With r²SCAN with HSE06 band edges, we obtain for the 3C-SiC(110)/Ti5Te4 interface (remark: this method failed its lab check) an electron barrier of 0.52 eV and a hole barrier of 1.70 eV.
With r²SCAN, we obtain for (010)-oriented NiGe contact on (001)-oriented germanium, with antimony substituted for germanium at the interface (impurity sheet density 1.55×10¹⁴ cm⁻²) (remark: the Fermi level reaches a band edge; a lone dopant may differ; an idealized interface; this method failed its lab check) an electron barrier of 0.20 eV and a hole barrier of 0.16 eV.
With r²SCAN+rVV10 with HSE06 band edges, we obtain for Al(001) on LaOCl(001) (matlockite structure) an electron barrier of 1.80 eV.
Calculations on the GaAs(110)/K interface with r²SCAN with HSE06 band edges (remark: this method failed a lab check: a barrier's change between two contacts on one III–V crystal; this method failed a lab check: a barrier's change between two nitrides or other such compounds on Si or Ge) yield an electron barrier of 0.57 eV and a hole barrier of 0.66 eV.
With r²SCAN+rVV10 with HSE06 band edges, we obtain for a Rh(001) coating on SiO2(0001) (quartz structure) an electron barrier of 2.87 eV.
Calculations on the AlGaN2(000-1)/AuIn2 interface with r²SCAN with HSE06 band edges (remark: this method failed its lab check) yield an electron barrier of 2.93 eV and a hole barrier of 1.25 eV.
Calculations on a W(110) coating on BaO-terminated BaZrO3(001) (cubic perovskite structure) with r²SCAN+rVV10 with HSE06 band edges (remark: the interface didn't stay intact) yield an electron barrier of 1.35 eV.
Calculations on the ZnO(10-10)/Tl interface with r²SCAN with HSE06 band edges (remark: this method failed its lab check) yield an electron barrier of 0.08 eV and a hole barrier of 2.42 eV.
With r²SCAN with HSE06 band edges, we obtain for Y2In on GaN(10-10) (remark: this method failed its lab check) an electron barrier of 1.00 eV and a hole barrier of 2.15 eV.
With r²SCAN+rVV10 with HSE06 band edges, we obtain for I4/m Ta4N5(100) on R-3m GaGeTe(0001) (remark: this method failed a lab check: a barrier's change between two metals on one substrate) an electron barrier of 0.04 eV and a hole barrier of 0.76 eV.
With r²SCAN with hybrid band edges, we obtain for a GaN channel with an a-Ga0.8Hf0.2O1.6 dielectric (remark: a learned potential made the glass; this method failed a lab check: barrier for electrons) an electron barrier of 0.799 eV.
With r²SCAN+rVV10 with HSE06 band edges, we obtain for a film of Pb(110) on Y3Al5O12(110) (remark: this method failed a lab check: a barrier's change between two metals on one substrate) an electron barrier of 2.14 eV and a hole barrier of 4.10 eV.
With r²SCAN+rVV10 with HSE06 band edges, we obtain for a film of Rh(100) on Ba3In2O6(001) (remark: this method failed a lab check: a barrier's change between two metals on one substrate) an electron barrier of -0.12 eV and a hole barrier of 2.23 eV.
Calculations on the diamond(001)/La3In interface with r²SCAN with HSE06 band edges (remark: this method failed its lab check) yield an electron barrier of 4.42 eV and a hole barrier of 0.87 eV.
With r²SCAN+rVV10 with HSE06 band edges, we obtain for a film of SrHg(110) on trigonal Si3N4(10-10) (remark: this method failed a lab check: a barrier's change between two metals on one substrate) an electron barrier of 3.12 eV and a hole barrier of 3.02 eV.
With r²SCAN with HSE06 band edges, we obtain for the ZnTe(001)/ScPt interface (remark: this method failed its lab check) an electron barrier of 0.75 eV and a hole barrier of 1.20 eV.
With r²SCAN+rVV10 with HSE06 band edges, we obtain for a film of LaMg(100) on monoclinic HfO2(111) (remark: this method failed a lab check: a barrier's change between two metals on one substrate) an electron barrier of 0.96 eV and a hole barrier of 4.70 eV.
Calculations on the Ge(001)/TiAl2 interface with r²SCAN with HSE06 band edges (remark: this method failed its lab check) yield an electron barrier of 0.31 eV and a hole barrier of 0.34 eV.
With r²SCAN+rVV10 with HSE06 band edges, we obtain for monolayer WS2 on Ru(0001) (remark: this method failed a lab check: a barrier's change between two contacts, against spectra) an electron barrier of 0.711 eV and a hole barrier of 1.355 eV.
Calculations on the O-terminated diamond(001)/ZrRh3 interface with r²SCAN with HSE06 band edges (remark: this method failed its lab check) yield an electron barrier of 3.44 eV and a hole barrier of 1.85 eV.
With r²SCAN+rVV10 with HSE06 band edges, we obtain for a film of tetragonal YSi2(001) on GaP(110) (remark: this method failed a lab check: a barrier's change between two metals on one substrate) an electron barrier of 1.33 eV and a hole barrier of 0.88 eV.
With r²SCAN+rVV10 with HSE06 band edges, we obtain for a film of NbB2(10-11) on CuPN2(100) (remark: this method failed a lab check: a barrier's change between two metals on one substrate) an electron barrier of 2.20 eV and a hole barrier of 1.09 eV.
With r²SCAN, we obtain for the MoSi2(001)/Si(110) interface (remark: an idealized interface; this method failed its lab check) an electron barrier of 0.54 eV and a hole barrier of 0.24 eV.
With r²SCAN with HSE06 band edges, we obtain for the AlAs(110)/Ag interface (remark: this method failed a lab check: a barrier's change between two contacts on one III–V crystal; this method failed a lab check: a barrier's change between two nitrides or other such compounds on Si or Ge) an electron barrier of 1.00 eV and a hole barrier of 0.99 eV.
Calculations on the BAs(110)/Pd2B interface with r²SCAN with HSE06 band edges (remark: this method failed its lab check) yield an electron barrier of 1.42 eV and a hole barrier of 0.34 eV.
Calculations on the ZnO(10-10)/Ta interface with r²SCAN with HSE06 band edges (remark: this method failed its lab check) yield an electron barrier of -0.15 eV and a hole barrier of 2.65 eV. Measurements on Ta on ZnO find a Schottky barrier for electrons of 0.3 eV (300 K, n-type; average where reported values spread).
Calculations on monolayer ZrNCl on Pd(110) with r²SCAN+rVV10 with HSE06 band edges (remark: this method failed a lab check: a barrier's change between two contacts, against spectra) yield an electron barrier of 0.154 eV and a hole barrier of 2.727 eV.
Calculations on monolayer HfSe2 on TaC(100) with r²SCAN+rVV10 with HSE06 band edges (remark: this method failed a lab check: a barrier's change between two contacts, against spectra) yield an electron barrier of 0.193 eV and a hole barrier of 0.943 eV.
Calculations on a film of TmAu(111) on RbH(100) with r²SCAN+rVV10 with HSE06 band edges (remark: this method failed a lab check: a barrier's change between two metals on one substrate; 4f levels left out) yield an electron barrier of 0.35 eV and a hole barrier of 3.56 eV.
With r²SCAN with HSE06 band edges, we obtain for the GaP(001)/PtTe interface (remark: this method failed its lab check) an electron barrier of 1.38 eV and a hole barrier of 0.85 eV.
With r²SCAN, we obtain for substitutional Sn on the Si site at the C49-TiSi2(010)/Si(001) interface (impurity sheet density 1.69×10¹⁴ cm⁻²) (remark: an idealized interface; this method failed its lab check) an electron barrier of 0.50 eV and a hole barrier of 0.28 eV.
With r²SCAN, we obtain for (110)-oriented PtSi contact on (111)-oriented silicon, with gallium substituted for silicon at the interface (impurity sheet density 1.3×10¹⁴ cm⁻²) (remark: an idealized interface; this method failed its lab check) an electron barrier of 0.46 eV and a hole barrier of 0.31 eV.